Computed values

| formula | system | method | remark | height of the -1/-2 charge-state transition level above the valence band maximum of monoclinic HfO₂ [eV] |
|---|---|---|---|---|
| O vacancy near the interface of m-HfO₂(001) on a-SiO₂ | within monoclinic HfO₂, 0.2 Å away from interface no. 1 | TASK | one site in one model; one charge is only metastable; the same calculation in HSE06 missed its lab check | 5.62 |